Simulation summary

## non-crystalline InGaZnO4 formed by cooling at 3 kelvin per picosecond, Ga atom (bonded to 4 O; 2.66 Å from the defect) at interstitial H (charge -1; as a hydroxyl; nearest metals Ga at 2.2 Å, In at 2.5 Å, Zn at 2.6 Å, Ga at 2.7 Å and Ga at 2.8 Å)
HSE06 on r2SCAN geometries results
remark: such values missed their lab check; a learned potential made the glass; it may ionize in a larger cell; metals trap two of the electrons, and in HSE06 such forms are almost never as stable as charge +1; includes a lasting rearrangement of the glass
quadrupole interaction constant C_Q of the ⁷¹Ga nucleus: 13.2 MHz